MgAgSn (F-43m) was studied in PBEsol, where its heat of formation equals -0.20 eV/atom.
Ba3RuSb2O6 (P-3m1) was studied in SCAN (remark: doubtful: it includes the strain energy of another functional's geometry), where its heat of formation equals -1.92 eV/atom.
Within BEEF-vdW, MgCu5 (R32) (remark: doubtful: it includes the strain energy of another functional's geometry) is found to have a heat of formation of -0.01 eV/atom.
TaMo3Se4S2Te2 (Cm) was studied in rVV10, where its heat of formation equals -0.59 eV/atom.
Within r2SCAN, K6Na6Bi3Sb (Cm) (remark: doubtful: it includes the strain energy of another functional's geometry) is found to have a heat of formation of -0.53 eV/atom.
ZnCd4Se5 (I-4) was studied in PET-MAD-S 1.6 (machine-learned potential), where its heat of formation equals -0.78 eV/atom.
Within r2SCAN+D3(BJ), a two-dimensional (2D) nanosheet of TaMoS2Se2 (Pmc21) (1L) is found to have a heat of formation of -0.91 eV/atom.
Within rVV10, a two-dimensional (2D) nanosheet of Ti2PS2 (R-3m) (1L) is found to have a heat of formation of -1.22 eV/atom.
Within HSE06, Ba2SeTe (Pmmn) is found to have a heat of formation of -2.16 eV/atom.
Within PBEsol, CoTi2Ge2 (P4/mbm) is found to have a heat of formation of -0.61 eV/atom.
Y5PtTe4 (I4/mmm) was studied in HSE06 (remark: doubtful: it includes the strain energy of another functional's geometry), where its heat of formation equals -1.49 eV/atom.
A sheet of Hf2TiSe2Te4 (C2/m) (1 layer) was studied in r2SCAN (remark: doubtful: it includes the strain energy of another functional's geometry), where its heat of formation equals -1.08 eV/atom.